First-principles data

Within HSE06 on r2SCAN geometries, a Ga atom (bonded to 5 O; 3.88 Å from the defect) at an O vacancy holding two H (charge +2; as one H on metal and a hydroxyl; the missing O was bonded to 3 Ga; nearest metals Ga at 1.8 Å, Ga at 1.8 Å, Ga at 2.3 Å, Ga at 2.9 Å and Ga at 3.3 Å) in Ga2O3 with an amorphous structure (remark: such values missed their lab check; a learned potential made the glass) is found to have a nuclear quadrupole coupling constant C_Q of ⁷¹Ga of -32.0 MHz.
Within HSE06 on r2SCAN geometries, a Ga atom (bonded to 4 O; 3.53 Å from the defect) at an O vacancy holding one H (charge -1; as H on metal; the missing O was bonded to 1 In and 2 Ga; nearest metals Ga at 1.8 Å, Ga at 2.0 Å, In at 2.5 Å, Zn at 3.3 Å and Ga at 3.4 Å) in amorphous phase of In-Ga-Zn-O with 1:4:1 cation stoichiometry (remark: such values missed their lab check; a learned potential made the glass; it may ionize in a larger cell; metals trap two of the electrons, and in HSE06 such forms are almost never as stable as charge +1) is found to have a nuclear quadrupole coupling constant C_Q of ⁷¹Ga of -22.4 MHz.
A Ga atom (bonded to 4 O; to 5 O without the defect; 2.17 Å from the defect) at an O vacancy (charge +2; the missing O was bonded to 1 In and 2 Ga; nearest metals Ga at 2.2 Å, In at 2.2 Å, Ga at 2.8 Å, Zn at 3.0 Å and In at 3.1 Å) in amorphous phase of In-Ga-Zn-O with 2:3:1 cation stoichiometry was studied in LAK on r2SCAN geometries (remark: such values missed their lab check; a learned potential made the glass), where its nuclear quadrupole coupling constant C_Q of ⁷¹Ga equals 24.1 MHz.
Within LAK on r2SCAN geometries, a Ga atom (bonded to 5 O; 2.70 Å from the defect) at interstitial H (charge -1; as a hydroxyl; nearest metals Ga at 2.4 Å, Ga at 2.4 Å, Ga at 2.5 Å, Ga at 2.7 Å and In at 2.9 Å) in amorphous indium-gallium oxide (1:2 In:Ga) (remark: such values missed their lab check; a learned potential made the glass; metals trap two of the electrons, and in HSE06 such forms are almost never as stable as charge +1; includes a lasting rearrangement of the glass) is found to have a nuclear quadrupole coupling constant C_Q of ⁷¹Ga of -13.5 MHz.